Formula	Symmetry	Case	Theory	Remark	Result
ordered Hf₀.₅Zr₀.₅O₂	Pc	Ti_Hf-Hᵢ pair, polar orthorhombic phase, Hf and Zr in alternate (001) planes, charge -2, spin 1/2, about C1 symmetry, nucleus: Zr with 7 O at 2.05 to 2.25 Å, 3.42 Å from the atom with the most spin	PBEsol on HSE06 geometries	not checked against measurements	CQ(⁹¹Zr) -21.2 MHz
monoclinic ZrO2	P21/c	Al on Zr's site next to Cl on O's site, charge +1, spin 1/2, on the O site with 3 Zr at a mean 2.09 Å, about C1 symmetry, nucleus: Zr with 7 O at 2.01 to 2.41 Å, 2.17 Å from the atom with the most spin	HSE06	this charge is never the stable one	CQ(⁹¹Zr) -31.5 MHz; electric field gradient asymmetry parameter 0.36; Voronoi spin population of the atom -0.013 electrons; s-projected spin magnetization within the atom's PAW sphere -0.003 electrons; p-orbital spin population in the atom's PAW sphere -0.001 electrons; Nd↑ − Nd↓ in the atom's PAW sphere -0.009 electrons